Simulation summary

crystal  system  theory  formation energy [eV]
GeS  neutral missing Ge atom in a sheet, germanium-rich, 32 atoms/cell  HSE06  2.00